Simulation summary

## bare In0.5Ga0.5As(110), recoil ejection of In from the surface, kick 25° from the outward normal at a random open azimuth to the In atom, which has 3 In-As bonds to the surface and lies 0.71 Å below the highest atom, 1.46 nm² cell at 0 K, one trajectory after a recoil of 6.46 eV
r2SCAN molecular dynamics results
instantaneous Ek of In in the surface-normal direction at 19.12 fs: 4.75 eV
instantaneous Ek of In in the surface-normal direction at 37.14 fs: 3.77 eV
instantaneous Ek of In in the surface-normal direction at 57.15 fs: 3.15 eV
instantaneous Ek of In in the surface-normal direction at 82.14 fs: 2.76 eV
instantaneous Ek of In in the surface-normal direction at 104.88 fs: 2.38 eV
instantaneous Ek of In in the surface-normal direction at 129.34 fs: 1.99 eV